DFT results

Task: estimate the HSE06 result for Ba8Zn4N4SbAs2P (Cm).
Answer: mean distance from P to its 2 nearest neighbours 2.389 Å and mean distance from Sb to its 2 nearest neighbours 2.670 Å

Q: What does r2SCAN give for monoclinic Sr2As5P (Cm, no. 8)?
A: The mean distance from P to its 2 nearest neighbours is 2.328 Å and the mean distance from As to its 2 nearest neighbours is 2.429 Å.